crystal & symmetry & case & method & remark & result \\
\hline
Zr₃TiO₈ & I-42m, #121 & neutral oxygen-site vacancy (V_O) (3-fold site), 24 atoms/cell & r²SCAN & - & avg. 1NN radial relaxation around the defect (+ outward, − inward) -0.022 Å; largest host-atom relaxation distance 0.200 Å \\
Cu₂In₃ & P-3m1, #164 & - & HSE & - & DOS within ~0.4 eV of EF 0.294 states/eV per atom \\
ScTeSe₄ & C2/m, #12 & atomically thin sheet, 3-layer stack & r²SCAN+D3(BJ) & doubtful: the cells may differ in a second way, such as a distortion that only some of them made, so their differences needn't come from the stated change & electron work function 5.96 eV \\
Zr3Rh2AuAl3 & P-62m & (10-10) surface, 12.5 Å film & WC & doubtful: it includes the strain energy of another functional's geometry & E_surf 2.26 J/m^2 \\